DFT results

Within SOGGA11, InAl4P4N in Imm2, orthorhombic (remark: doubtful) is found to have a hole effective mass (harmonic mean over directions) of 0.383 m_0.